tetradymite-type Bi₂Se₂Te, 2D sheet, 3 layers
functional: HSE06@PBE
electron affinity (EA): 4.6 eV

ordered Al₀.₂₅Ga₀.₇₅As(010) [Cm, #8], 9.9 Å film
functional: DFT-LDA
electron affinity (EA): 4.1 eV

rock-salt KCl [Fm-3m], (001) surface, 9.4 Å film
functional: DFT (PBEsol)
electron affinity (EA): 1.2 eV
measured: KCl (Fm-3m): electron affinity = 0.38 eV (single crystal, additively coloured crystal with K colloids, 300-450 C, assuming metal work function 2.2 eV, electronic conductivity temperature dependence)

ordered W₀.₅Mo₀.₅Se₂, 2D sheet
functional: DFT (PBE)
electron affinity (EA): 3.6 eV